Mg$_5$Ag (space group R32) by r2SCAN meta-GGA → E$_{form}$ -0.06 eV/atom
NaTiAs (space group P4/nmm) by r2SCAN meta-GGA → E$_{form}$ -0.72 eV/atom